| formula | functional | relative energy vs. the P4/mnc polymorph [meV/atom] |
|---|---|---|
| cubic K2SnBr6 | PET-MAD-S 1.6 (machine-learned potential) | 9.09 |